DFT results

With r²SCAN, we obtain for InAl2N3 [Cmc21] a bulk modulus of 186 GPa.